DFT results

* an O vacancy with added 2 F near the interface of amorphous SiO2 on amorphous InGaZnO4 (model 2), 0.5 Å into the amorphous SiO2 from interface 2: HSE06 (remark: one site in one model; includes a wider rearrangement of the stack; not checked against measurements) BE (positive if bound) vs. 2 separate interstitial F 5.4 Å into a-SiO₂, EF set at the a-InGaZnO₄ VBM 2.16 eV, binding energy relative to 2 separated F interstitials 5.4 Å deep in amorphous SiO₂ (positive for binding), with the Fermi level at the a-InGaZnO₄ midgap 4.79 eV, dissociation energy into 2 separate interstitial F atoms 5.4 Å into amorphous SiO₂ (positive if bound), Fermi level at the conduction band minimum of amorphous InGaZnO₄ 6.15 eV